{"formula": "O2 adsorbed on amorphous SiO2 with 4.1 Si-CH3 per nm²", "case": "coverage 0.69 per nm², intact", "xc": "RPBE-D3//r²SCAN+rVV10", "remark": "not checked against measurements; one small patch, and a learned potential made the glass; at best metastable, as a reacted form is lower in r2SCAN+rVV10", "adsorption energy E_ads (negative = exothermic) [eV]": -0.10}